Relaxed structures from a DFT study of interstitial H in amorphous In2O3 (in cells of 150 atoms)

They can include metastable forms and reference structures, such as a clean host or a free molecule. Learned potentials proposed many of the starting structures, and made any amorphous part.

A periodic cell (1 H, 60 In and 90 O atoms, charge +1), relaxed in r2SCAN:
151
Lattice="12.5541 0 0 0 12.5541 0 0 0 12.5541" pbc="T T T"
O 7.486 9.827 0.01
O 1.279 10.742 0.037
In 1.526 0.37 0.079
In 8.308 0.611 0.083
O 2.487 8.17 0.505
In 9.592 9.409 0.586
In 3.321 10.207 0.773
O 2.31 2.937 1.144
In 0.544 9.172 1.111
O 3.224 12.351 1.078
O 8.384 2.617 1.164
O 11.305 2.157 1.253
O 5.314 2.485 1.278
O 12.193 7.361 1.332
In 8.222 6.417 1.437
O 6.041 7.378 1.418
In 1.926 6.263 1.534
O 9.12 11.954 1.516
In 11.272 12.453 1.529
In 5.144 0.301 1.735
O 3.978 5.457 1.788
In 6.661 9.34 1.83
O 11.318 10.181 1.775
O 10.052 5.371 1.948
O 0.259 4.929 2.022
O 0.731 0.607 2.136
O 5.008 10.64 2.115
O 8.633 8.384 2.261
In 0.608 2.877 2.352
In 10.026 3.319 2.457
In 3.786 3.293 2.564
O 1.9 10.118 2.557
In 6.914 2.953 2.669
O 7.071 5.136 2.776
O 6.746 0.744 3.127
In 11.683 6.295 3.212
In 5.348 6.517 3.18
In 2.245 12.195 3.27
O 3.879 0.984 3.398
O 1.761 7.105 3.415
In 8.456 12.004 3.602
O 10.812 12.267 3.571
O 7.22 10.215 3.665
O 11.669 2.854 3.876
In 11.336 10.093 3.902
O 2.172 3.68 3.955
O 5.287 3.223 4.092
O 8.558 3.212 4.09
O 4.486 8.45 4.078
O 10.897 8.008 4.189
In 2.241 9.01 4.327
In 5.215 10.378 4.388
In 8.582 8.598 4.468
O 6.991 7.192 4.55
In 8.115 5.39 4.662
In 11.786 0.938 4.873
In 5.365 1.101 4.897
O 10.158 5.458 4.873
O 3.162 10.977 4.874
O 1.329 0.676 5.008
In 2.239 5.743 4.987
O 4.481 5.774 4.965
O 9.534 10.416 4.952
O 0.425 9.936 5.102
O 0.119 5.755 5.216
O 8.44 0.453 5.43
In 2.121 2.564 5.747
In 11.412 4.009 5.721
O 5.763 11.804 5.733
In 4.922 7.572 6.04
O 2.638 7.722 5.97
In 8.354 2.419 6.132
In 5.182 4.102 6.083
In 11.152 7.038 6.186
O 10.546 2.125 6.255
O 6.233 2.208 6.441
O 7.215 4.728 6.381
O 9.177 7.72 6.353
O 3.702 1.448 6.488
O 11.529 12.096 6.504
O 2.777 4.486 6.703
O 6.168 9.1 6.689
In 9.45 11.759 6.674
In 2.614 12.076 6.668
O 0.403 3.047 6.804
In 12.47 10.32 7.128
O 11.42 5.232 7.633
O 12.323 8.18 7.57
O 1.892 10.317 7.725
In 6.143 11.077 7.676
In 7.914 8.407 7.802
O 1.181 0.717 7.924
In 11.659 1.32 7.939
In 2.114 8.145 7.896
O 8.341 10.515 7.88
O 4.369 6.933 7.959
In 0.934 4.666 8.054
In 5.057 1.563 8.213
O 8.603 2.971 8.152
O 4.142 11.861 8.174
O 5.228 3.93 8.289
In 7.267 4.589 8.52
O 9.905 0.202 8.599
O 6.659 0.348 8.627
O 7.023 6.786 8.881
O 1.775 6.369 8.983
O 11.528 10.408 9.035
In 3.736 5.194 9.072
O 6.145 9.863 9.436
In 8.296 1.31 9.476
O 11.727 2.733 9.5
O 2.19 3.741 9.529
In 10.687 4.568 9.521
O 9.307 8.461 9.489
In 1.995 1.554 9.607
In 5.198 7.999 9.604
In 11.445 8.199 9.571
O 3.14 8.815 9.644
In 9.493 10.757 9.723
In 3.214 10.891 9.759
O 8.723 5.01 10
O 4.055 1.508 10.081
O 11.413 6.322 10.407
O 1.71 12.139 10.474
O 6.991 2.753 10.572
In 8.32 6.967 10.687
O 4.075 6.533 10.78
O 8.18 11.983 10.797
O 0.438 8.727 10.873
In 12.51 10.859 10.923
In 2.094 7.45 11.021
In 6.347 11.039 11.198
O 9.412 1.788 11.278
O 6.436 7.721 11.36
O 1.114 2.125 11.485
O 10.538 10.144 11.479
O 4.355 10.55 11.532
In 11.476 2.165 11.609
In 5.295 2.254 11.64
O 4.335 4.106 11.604
In 8.478 3.708 11.792
In 2.266 3.876 11.786
O 10.649 4.154 11.792
H 6.714 8.511 11.889
O 11.905 0.092 12.064
O 1.356 5.716 12.091
O 6.197 0.341 12.411
O 7.298 5.341 12.387
O 9.489 7.297 12.421
In 5.23 5.901 12.472
In 11.394 5.988 12.522

A periodic cell (60 In and 90 O atoms), relaxed in r2SCAN:
150
Lattice="12.5541 0 0 0 12.5541 0 0 0 12.5541" pbc="T T T"
In 1.541 0.35 0.063
O 1.27 10.728 0.073
O 7.815 10.391 0.389
O 2.45 8.14 0.559
In 9.709 9.261 0.601
In 3.301 10.175 0.83
O 2.291 2.963 1.128
In 0.515 9.145 1.115
O 3.213 12.332 1.111
O 11.345 2.203 1.242
O 8.356 2.884 1.193
O 5.302 2.505 1.252
O 12.066 7.386 1.321
In 8.209 6.351 1.415
O 5.992 7.393 1.369
In 1.932 6.23 1.553
In 11.317 12.506 1.577
In 5.158 0.292 1.689
O 9.213 12.479 1.74
O 3.972 5.441 1.819
In 6.702 9.321 1.755
O 11.283 10.186 1.781
O 10.056 5.365 1.944
O 0.23 4.952 1.988
O 0.765 0.647 2.122
O 5.027 10.618 2.115
O 8.619 8.291 2.24
In 0.589 2.897 2.341
In 9.999 3.3 2.454
In 3.766 3.25 2.562
O 1.862 10.111 2.579
In 6.897 2.958 2.671
O 7.043 5.165 2.781
O 6.694 0.754 3.149
In 11.642 6.295 3.2
In 5.356 6.556 3.188
In 2.246 12.211 3.257
O 3.86 1.029 3.36
O 1.745 7.115 3.409
O 7.238 10.184 3.628
In 8.405 12.011 3.628
O 10.989 12.188 3.628
O 11.648 2.841 3.883
O 2.138 3.701 3.926
In 11.355 10.091 3.924
O 8.521 3.218 4.141
O 5.266 3.262 4.075
O 4.474 8.453 4.093
O 10.885 8.011 4.186
In 2.242 9.018 4.349
In 5.22 10.381 4.323
In 8.588 8.582 4.439
O 6.987 7.197 4.563
In 8.091 5.378 4.696
O 3.169 11.002 4.843
In 11.798 0.933 4.93
In 5.327 1.133 4.879
O 10.143 5.448 4.875
O 9.518 10.406 4.949
O 1.341 0.682 5.025
In 2.226 5.766 4.982
O 4.473 5.801 4.968
O 0.424 9.869 5.141
O 0.101 5.749 5.193
O 8.482 0.425 5.452
In 2.1 2.606 5.727
In 11.397 4.001 5.73
O 5.781 11.812 5.657
O 2.635 7.715 5.977
In 5.171 4.134 6.082
In 4.921 7.578 6.067
In 8.352 2.377 6.158
In 11.177 7.034 6.183
O 10.55 2.106 6.284
O 9.198 7.694 6.324
O 3.699 1.519 6.43
O 6.231 2.267 6.39
O 7.162 4.836 6.447
O 11.53 12.049 6.546
In 2.588 12.104 6.645
O 2.739 4.517 6.682
O 6.196 9.084 6.693
In 9.447 11.693 6.695
O 0.393 3.045 6.816
In 12.524 10.285 7.162
O 11.423 5.222 7.639
O 12.352 8.135 7.599
In 6.138 11.125 7.604
O 1.968 10.289 7.665
In 7.932 8.328 7.767
O 1.146 0.689 7.943
In 2.19 8.128 7.932
O 8.294 10.448 7.897
In 11.639 1.281 7.97
O 4.319 6.981 8.008
In 0.943 4.673 8.065
O 4.107 12.031 8.112
In 5.045 1.579 8.176
O 8.627 2.972 8.165
O 5.19 3.941 8.286
O 6.741 0.437 8.386
O 9.896 0.14 8.624
In 7.242 4.549 8.574
O 6.96 6.803 8.906
O 1.804 6.351 9.038
O 11.583 10.352 9.062
In 3.751 5.196 9.163
O 5.593 10.091 9.326
In 8.277 1.269 9.479
O 11.624 2.678 9.527
O 2.186 3.703 9.51
In 10.635 4.542 9.511
O 9.351 8.401 9.459
In 2.029 1.482 9.607
In 11.471 8.107 9.591
In 5.199 8.029 9.662
O 3.059 8.827 9.736
In 9.532 10.682 9.7
In 3.459 10.902 9.777
O 8.697 5.063 10.015
O 4.084 1.503 10.068
O 11.518 6.218 10.414
O 6.966 2.812 10.482
O 1.817 12.066 10.485
O 8.021 11.794 10.619
In 8.178 7.04 10.735
O 4.143 6.575 10.856
In 0 10.82 10.934
O 0.352 8.665 11.011
In 2.081 7.457 11.067
O 6.627 8.374 11.224
In 6.427 10.528 11.256
O 9.293 1.628 11.355
O 1.09 2.08 11.45
O 4.306 4.073 11.546
O 10.524 10.194 11.507
In 11.394 2.099 11.611
In 5.326 2.212 11.624
O 4.388 10.501 11.669
In 8.424 3.676 11.789
In 2.229 3.828 11.753
O 10.579 4.094 11.771
O 11.92 0.066 12.076
O 1.394 5.695 12.106
O 7.224 5.454 12.273
O 6.176 0.326 12.377
O 9.493 7.243 12.391
In 8.263 0.154 12.532
In 5.149 5.806 12.547
In 11.384 5.916 12.531

A periodic cell (60 In and 90 O atoms), relaxed in HSE06:
150
Lattice="12.5541 0 0 0 12.5541 0 0 0 12.5541" pbc="T T T"
In 1.527 0.335 0.064
O 1.255 10.717 0.078
O 7.795 10.365 0.384
O 2.443 8.16 0.553
In 9.699 9.274 0.597
In 3.297 10.187 0.823
O 2.278 3.008 1.148
O 3.205 12.331 1.103
O 8.358 2.906 1.204
In 0.524 9.154 1.153
O 11.34 2.21 1.25
O 5.294 2.5 1.272
O 12.092 7.382 1.309
In 8.188 6.366 1.416
O 6.004 7.397 1.383
In 1.936 6.238 1.551
In 11.315 12.52 1.585
In 5.142 0.299 1.692
O 9.208 12.443 1.735
O 3.988 5.462 1.821
In 6.698 9.323 1.771
O 11.279 10.173 1.784
O 10.047 5.382 1.95
O 0.237 4.968 2.015
O 0.772 0.657 2.113
O 5.018 10.617 2.114
O 8.619 8.303 2.232
In 0.584 2.912 2.345
In 9.998 3.315 2.451
In 3.766 3.267 2.558
O 1.866 10.116 2.591
In 6.893 2.954 2.67
O 7.045 5.162 2.78
O 6.678 0.751 3.153
In 11.64 6.3 3.197
In 5.368 6.56 3.198
In 2.232 12.22 3.266
O 3.856 1.011 3.364
O 1.792 7.116 3.412
O 7.218 10.187 3.631
In 8.376 12.009 3.621
O 11.034 12.193 3.623
O 11.646 2.845 3.882
O 2.155 3.702 3.939
In 11.345 10.096 3.919
O 8.522 3.214 4.129
O 5.259 3.255 4.072
O 4.486 8.462 4.118
O 10.885 8.007 4.173
In 5.195 10.397 4.307
In 8.596 8.587 4.427
In 2.23 9.025 4.363
O 7.029 7.188 4.538
In 8.109 5.371 4.674
O 3.146 11.008 4.849
In 11.795 0.94 4.941
In 5.309 1.121 4.878
O 10.149 5.442 4.893
O 9.507 10.421 4.915
O 1.331 0.689 5.037
In 2.231 5.772 4.985
O 4.498 5.812 4.986
O 0.396 9.846 5.14
O 0.102 5.764 5.19
O 8.499 0.43 5.435
In 2.106 2.609 5.727
In 11.413 4.005 5.732
O 5.759 11.799 5.662
O 2.631 7.726 5.988
In 8.343 2.375 6.143
In 5.21 4.134 6.063
In 4.901 7.597 6.076
In 11.178 7.037 6.171
O 10.56 2.116 6.288
O 9.222 7.735 6.317
O 3.681 1.504 6.443
O 6.215 2.247 6.377
O 7.204 4.791 6.417
O 11.513 12.045 6.547
O 2.728 4.53 6.677
O 6.199 9.062 6.726
In 9.439 11.696 6.684
In 2.571 12.104 6.664
O 0.405 3.054 6.806
In 12.5 10.283 7.157
O 12.321 8.142 7.595
O 1.934 10.285 7.646
In 6.13 11.113 7.608
O 11.445 5.211 7.66
In 7.95 8.331 7.76
In 2.174 8.143 7.938
O 8.306 10.451 7.888
O 1.123 0.701 7.975
In 11.62 1.284 7.981
O 4.33 6.98 8.003
O 8.573 2.933 8.147
In 0.959 4.673 8.051
O 4.089 12.008 8.123
In 5.041 1.566 8.164
O 5.207 3.966 8.262
O 6.719 0.419 8.403
In 7.261 4.553 8.546
O 9.878 0.145 8.615
O 6.994 6.79 8.879
O 1.807 6.359 9.015
In 3.745 5.204 9.12
O 11.575 10.372 9.062
O 5.597 10.078 9.327
In 8.262 1.26 9.481
O 11.586 2.671 9.545
O 2.192 3.715 9.51
In 10.664 4.56 9.541
O 9.355 8.4 9.456
In 2.035 1.475 9.623
In 5.211 8.01 9.639
In 11.468 8.115 9.584
O 3.082 8.822 9.722
In 9.538 10.687 9.695
In 3.474 10.89 9.799
O 4.089 1.533 10.047
O 8.707 5.043 10.002
O 11.49 6.244 10.448
O 6.977 2.791 10.511
O 1.832 12.055 10.498
O 8.021 11.766 10.632
In 8.189 7.024 10.716
O 4.162 6.547 10.833
O 0.395 8.676 10.925
In 0.004 10.806 10.934
In 2.1 7.459 11.065
O 6.633 8.343 11.186
In 6.44 10.48 11.244
O 9.287 1.609 11.365
O 1.106 2.078 11.458
O 10.531 10.171 11.497
In 11.383 2.095 11.622
In 5.33 2.206 11.627
O 4.314 4.048 11.595
O 4.409 10.502 11.677
In 8.423 3.667 11.793
In 2.244 3.828 11.755
O 10.573 4.097 11.787
O 11.919 0.067 12.088
O 1.46 5.702 12.109
O 7.227 5.454 12.276
O 6.181 0.351 12.404
O 9.469 7.253 12.396
In 8.252 0.142 12.531
In 5.152 5.793 12.541
In 11.323 5.942 12.547

A periodic cell (1 H, 60 In and 90 O atoms, charge +1), relaxed in r2SCAN:
151
Lattice="12.5541 0 0 0 12.5541 0 0 0 12.5541" pbc="T T T"
O 1.286 10.723 0.015
In 1.524 0.367 0.085
In 8.319 0.604 0.068
O 2.489 8.152 0.483
In 9.609 9.412 0.588
In 3.328 10.207 0.77
In 0.553 9.153 1.103
O 3.235 12.354 1.063
O 8.408 2.589 1.192
O 2.32 2.914 1.157
O 11.334 2.183 1.262
O 5.337 2.458 1.311
O 12.174 7.346 1.277
In 8.236 6.418 1.434
O 6.045 7.4 1.398
In 1.926 6.254 1.529
O 9.134 11.949 1.508
In 11.279 12.463 1.519
In 5.16 0.289 1.76
O 3.973 5.458 1.769
In 6.676 9.351 1.827
O 11.339 10.185 1.771
O 10.057 5.37 1.926
O 0.285 4.925 2.045
O 5.02 10.643 2.11
O 0.738 0.598 2.152
O 8.649 8.386 2.242
In 0.635 2.88 2.384
In 10.047 3.335 2.475
O 1.911 10.124 2.542
In 3.797 3.293 2.571
In 6.936 2.957 2.687
O 7.086 5.145 2.788
O 6.772 0.747 3.15
In 5.357 6.535 3.141
In 11.679 6.307 3.176
In 2.256 12.205 3.287
O 3.906 0.964 3.415
O 1.775 7.11 3.403
In 8.48 12.031 3.612
O 10.823 12.287 3.566
O 7.246 10.239 3.651
O 11.685 2.859 3.892
In 11.349 10.112 3.895
O 2.188 3.668 3.99
O 5.302 3.222 4.087
O 8.578 3.234 4.112
O 4.497 8.489 4.058
O 10.898 8.03 4.163
In 2.257 9.011 4.306
In 5.24 10.4 4.394
O 7.007 7.227 4.526
In 8.597 8.626 4.454
In 8.13 5.422 4.659
O 10.18 5.472 4.829
In 11.806 0.946 4.876
In 5.4 1.122 4.915
O 4.506 5.821 4.9
O 3.175 10.984 4.877
O 1.352 0.719 5.038
In 2.26 5.735 5.003
O 9.552 10.441 4.964
O 0.441 9.962 5.093
O 0.138 5.796 5.195
O 8.507 0.507 5.438
In 11.483 4.055 5.714
O 5.803 11.824 5.734
In 2.157 2.598 5.842
O 2.641 7.725 5.947
In 5.178 4.125 6.05
In 4.95 7.596 5.994
In 8.41 2.468 6.162
In 11.147 7.049 6.154
O 10.612 2.175 6.287
O 9.18 7.744 6.34
O 6.294 2.255 6.44
O 7.204 4.788 6.381
O 3.751 1.433 6.508
O 11.55 12.123 6.519
O 3.063 4.437 6.652
O 6.181 9.14 6.652
In 9.47 11.787 6.686
In 2.645 12.082 6.668
O 0.484 3.224 6.881
In 12.473 10.331 7.118
O 12.325 8.186 7.542
O 11.247 5.249 7.597
O 1.892 10.332 7.724
In 6.148 11.096 7.683
In 7.918 8.452 7.78
O 1.213 0.792 7.907
O 4.36 6.958 7.901
In 2.089 8.141 7.86
O 8.363 10.548 7.894
In 11.698 1.354 7.95
In 5.101 1.617 8.221
O 8.694 3.099 8.221
O 4.158 11.846 8.19
O 5.26 3.918 8.341
In 0.592 4.624 8.469
In 7.211 4.681 8.499
O 9.944 0.257 8.612
O 6.707 0.39 8.568
In 3.637 5.178 8.846
O 1.721 6.345 8.926
O 7.008 6.861 8.852
O 11.535 10.393 9.033
In 10.38 4.485 9.4
O 6.154 9.839 9.424
In 8.314 1.325 9.492
O 11.784 2.893 9.452
In 11.447 8.134 9.531
O 9.325 8.467 9.481
In 2.046 1.54 9.623
O 2.196 3.733 9.557
In 5.16 7.977 9.58
O 3.105 8.789 9.625
In 9.514 10.763 9.732
In 3.21 10.868 9.753
O 4.091 1.492 10.087
O 8.547 5.061 10.081
O 11.441 6.179 10.247
O 1.711 12.128 10.458
O 7.019 2.662 10.653
O 4.042 6.451 10.7
In 8.276 7.044 10.689
O 8.173 11.984 10.779
O 0.394 8.662 10.88
In 12.511 10.837 10.922
In 2.097 7.415 11.003
In 6.352 11.012 11.201
O 9.457 1.785 11.276
O 6.366 7.69 11.359
O 1.117 2.13 11.477
O 10.537 10.188 11.497
O 4.357 10.509 11.517
In 11.497 2.219 11.628
In 5.296 2.212 11.682
O 4.356 4.056 11.699
In 2.303 3.872 11.801
O 10.579 4.165 11.763
In 8.442 3.703 11.854
H 6.623 8.468 11.912
O 11.926 0.113 12.059
O 1.322 5.691 12.074
O 6.208 0.295 12.436
In 5.206 5.884 12.443
In 11.408 5.989 12.413
O 9.51 7.298 12.377
O 7.264 5.323 12.454
O 7.493 9.79 12.54

A periodic cell (1 H, 60 In and 90 O atoms, charge +1), relaxed in HSE06:
151
Lattice="12.5541 0 0 0 12.5541 0 0 0 12.5541" pbc="T T T"
O 7.525 9.832 0.016
O 1.246 10.704 0.049
In 1.509 0.341 0.078
In 8.288 0.641 0.072
O 2.455 8.195 0.506
In 9.628 9.353 0.567
In 3.312 10.214 0.774
O 2.293 3.005 1.148
O 3.211 12.343 1.068
O 8.374 2.642 1.166
In 0.55 9.199 1.226
O 11.315 2.181 1.252
O 5.291 2.475 1.272
O 12.173 7.396 1.322
In 8.204 6.41 1.434
O 6.042 7.389 1.421
In 1.941 6.282 1.534
O 9.128 12.065 1.542
In 11.271 12.48 1.539
In 5.124 0.3 1.736
O 3.994 5.485 1.785
In 6.679 9.345 1.814
O 11.296 10.194 1.794
O 0.257 4.974 2.016
O 10.037 5.372 1.972
O 0.742 0.623 2.122
O 5.007 10.626 2.105
O 8.645 8.38 2.231
In 0.599 2.912 2.346
In 3.783 3.333 2.543
In 10.013 3.315 2.452
O 1.912 10.131 2.597
In 6.895 2.953 2.665
O 7.059 5.131 2.768
O 6.719 0.753 3.131
In 11.66 6.303 3.206
In 5.369 6.549 3.199
In 2.226 12.21 3.29
O 3.874 0.956 3.401
O 1.822 7.13 3.419
O 7.218 10.224 3.638
In 8.437 12.018 3.592
O 10.854 12.277 3.578
O 11.663 2.875 3.869
O 2.166 3.686 3.934
In 11.324 10.124 3.918
O 5.255 3.233 4.072
O 8.548 3.216 4.078
O 4.491 8.47 4.14
O 10.902 8.019 4.173
In 8.608 8.607 4.436
In 2.243 9.027 4.381
In 5.209 10.396 4.363
O 7.06 7.199 4.487
In 8.125 5.385 4.635
In 11.772 0.967 4.885
In 5.343 1.093 4.893
O 10.159 5.462 4.904
O 9.515 10.438 4.93
O 3.149 10.991 4.894
O 1.309 0.69 5.012
In 2.247 5.756 4.977
O 4.494 5.814 4.965
O 0.401 9.926 5.116
O 0.123 5.782 5.192
O 8.47 0.469 5.407
In 2.134 2.561 5.713
In 11.436 4.03 5.728
O 5.767 11.793 5.724
O 2.626 7.734 6.039
In 8.339 2.417 6.112
In 5.172 4.128 6.07
In 4.863 7.591 6.097
In 11.16 7.052 6.17
O 10.558 2.162 6.264
O 7.202 4.748 6.341
O 9.21 7.771 6.337
O 6.208 2.228 6.391
O 3.683 1.433 6.502
O 11.501 12.115 6.5
O 2.812 4.465 6.638
In 9.431 11.773 6.673
In 2.609 12.08 6.696
O 0.435 3.068 6.78
O 6.155 9.072 6.752
In 12.442 10.359 7.131
O 12.287 8.21 7.56
O 11.483 5.243 7.655
O 1.849 10.338 7.726
In 6.13 11.075 7.685
In 7.943 8.421 7.779
In 2.001 8.185 7.943
O 8.344 10.527 7.881
O 1.148 0.724 7.961
In 11.64 1.338 7.951
In 1.003 4.662 8.024
O 4.505 6.817 7.985
O 8.524 2.951 8.121
In 5.077 1.595 8.194
O 4.133 11.834 8.181
O 5.262 3.921 8.291
In 7.296 4.632 8.458
O 9.885 0.229 8.586
O 6.662 0.367 8.58
O 7.11 6.788 8.863
O 1.831 6.354 8.958
O 11.5 10.459 9.028
In 3.787 5.176 9.131
In 8.284 1.314 9.475
O 11.701 2.742 9.513
O 2.213 3.734 9.521
O 9.315 8.475 9.479
O 6.139 9.885 9.458
In 2.017 1.532 9.62
In 10.752 4.615 9.552
In 5.25 7.987 9.576
In 11.433 8.236 9.566
O 3.22 8.795 9.575
In 9.494 10.769 9.728
In 3.242 10.858 9.77
O 8.755 4.984 9.98
O 4.074 1.522 10.057
O 11.405 6.381 10.45
O 1.747 12.112 10.494
O 7.012 2.689 10.644
O 0.596 8.787 10.574
In 8.365 6.952 10.659
O 4.116 6.554 10.804
O 8.181 11.979 10.799
In 12.537 10.843 10.905
In 2.145 7.468 11.017
In 6.356 11.022 11.225
O 9.425 1.787 11.283
O 6.498 7.715 11.333
O 1.13 2.112 11.485
O 10.588 10.055 11.454
O 4.36 10.534 11.549
In 5.284 2.247 11.64
In 11.48 2.159 11.608
O 4.329 4.104 11.589
In 8.49 3.709 11.781
In 2.261 3.88 11.777
O 10.67 4.166 11.799
H 6.766 8.502 11.858
O 11.906 0.082 12.069
O 1.41 5.739 12.088
O 6.192 0.322 12.428
O 7.297 5.325 12.391
O 9.481 7.261 12.421
In 5.243 5.889 12.483
In 11.378 5.993 12.552

A periodic cell (1 H, 60 In and 90 O atoms, charge +1), relaxed in r2SCAN:
151
Lattice="12.5541 0 0 0 12.5541 0 0 0 12.5541" pbc="T T T"
In 8.402 0.108 0.069
O 3.687 0.49 0.091
O 1.434 10.735 0.054
O 7.86 10.411 0.402
O 2.449 8.061 0.528
In 9.725 9.239 0.579
In 3.328 9.954 0.844
In 0.508 9.107 0.995
O 2.271 3.116 1.165
O 11.408 2.163 1.294
O 5.344 2.497 1.336
O 8.386 2.817 1.258
O 12.128 7.307 1.289
O 5.867 7.465 1.332
In 8.255 6.321 1.427
In 1.873 6.157 1.569
In 11.456 12.484 1.577
In 5.189 0.316 1.703
In 6.688 9.322 1.703
O 11.325 10.129 1.717
O 3.959 5.464 1.815
O 10.055 5.329 1.934
O 9.358 12.442 1.89
O 1.031 0.672 1.963
O 4.943 10.673 2.025
O 0.201 4.897 2.057
O 8.59 8.278 2.187
In 0.639 2.869 2.429
In 10.033 3.279 2.487
In 3.777 3.356 2.529
O 1.892 10.103 2.559
In 6.912 2.972 2.721
O 7.03 5.184 2.792
O 6.69 0.771 3.191
In 11.609 6.274 3.19
In 5.35 6.611 3.152
O 3.811 0.709 3.27
O 1.823 7.066 3.412
In 1.981 12.146 3.48
O 7.147 10.169 3.582
O 11.808 12.051 3.578
In 8.269 11.993 3.655
O 11.637 2.804 3.937
In 11.408 10.021 3.871
O 2.156 3.657 4.009
O 5.202 3.185 4.069
O 10.823 8.008 4.125
O 4.463 8.518 4.077
O 8.527 3.257 4.181
In 2.235 8.955 4.336
In 5.123 10.464 4.272
In 8.586 8.628 4.394
O 7.009 7.236 4.555
In 8.104 5.411 4.693
O 10.159 5.468 4.849
O 9.533 10.514 4.788
In 5.237 1.117 4.856
O 4.532 5.85 4.908
O 3.088 10.969 4.942
In 11.669 0.922 5.002
In 2.253 5.732 5.033
O 1.282 0.779 5.147
O 0.113 5.819 5.179
O 0.409 9.715 5.179
O 8.848 0.544 5.333
O 5.901 11.817 5.6
In 11.481 4.072 5.768
In 2.083 2.671 5.918
In 5.188 4.13 6.027
In 4.945 7.61 6.029
O 2.652 7.695 5.983
In 8.397 2.422 6.199
In 11.156 7.054 6.165
O 6.285 2.249 6.335
O 9.232 7.848 6.305
O 3.718 1.492 6.416
O 10.644 2.2 6.412
O 7.178 4.846 6.451
O 3.1 4.484 6.648
O 11.513 12.018 6.593
O 6.201 9.093 6.736
In 9.43 11.687 6.693
In 2.542 12.138 6.696
O 0.504 3.418 6.99
In 12.491 10.231 7.162
O 11.129 5.27 7.612
O 12.344 8.099 7.625
In 6.113 11.105 7.599
O 1.924 10.325 7.738
In 7.941 8.337 7.774
O 1.152 0.856 7.905
In 2.186 8.162 7.915
O 8.314 10.454 7.903
O 4.306 7.045 7.978
In 11.629 1.271 8.059
In 5.11 1.595 8.133
O 4.13 12.004 8.069
O 6.804 0.425 8.316
O 8.656 3.046 8.266
O 5.226 3.91 8.307
O 9.893 0.164 8.647
In 7.16 4.628 8.576
In 0.461 4.764 8.652
In 3.612 5.179 8.797
O 6.937 6.865 8.923
O 1.754 6.397 9.01
O 11.588 10.304 9.081
In 10.267 4.388 9.373
O 5.554 10.111 9.375
O 11.67 2.811 9.516
O 9.36 8.376 9.495
In 8.247 1.228 9.565
In 2.053 1.561 9.597
O 2.15 3.779 9.551
In 11.461 8.011 9.598
In 5.165 8.015 9.687
In 9.554 10.671 9.711
In 3.413 10.896 9.715
O 3.033 8.829 9.774
O 4.102 1.527 9.965
O 8.51 5.081 10.111
O 11.62 5.977 10.201
O 1.766 12.081 10.386
O 6.95 2.668 10.603
O 8.06 11.795 10.64
O 4.109 6.491 10.799
In 8.116 7.082 10.788
In 0.017 10.807 10.924
In 2.081 7.377 11.032
O 0.295 8.599 11.099
O 6.577 8.435 11.273
In 6.417 10.613 11.276
O 9.365 1.591 11.403
O 1.084 2.136 11.432
O 10.537 10.255 11.532
In 5.242 2.085 11.691
In 11.424 2.152 11.656
O 4.344 3.983 11.696
O 4.327 10.719 11.715
In 2.286 3.855 11.756
O 10.485 4.089 11.769
In 8.347 3.63 11.873
O 11.979 0.062 12.069
O 1.297 5.667 12.098
H 3.99 12.228 12.135
O 7.207 5.475 12.344
O 9.568 7.22 12.34
In 11.433 5.856 12.445
O 6.326 0.257 12.461
In 1.59 0.367 12.511
In 5.117 5.783 12.525
